- B2Mo2Rh (space group Immm): r2SCAN meta-GGA mean atomic volume 11.1 Å3/atom
- AlOsReTa (space group F-43m), (111) slab: r2SCAN meta-GGA surface formation energy 3.23 J/m^2
- Ba3N4Zn3 (space group C2): r2SCAN meta-GGA mean atomic volume 22.2 Å3/atom
- CsI3Sr (space group Cmcm): AFQMC on cohesion (with the RPA's size correction) cohesive energy from auxiliary-field quantum Monte Carlo 3.26 eV per atom, correlation share of E_coh 26 %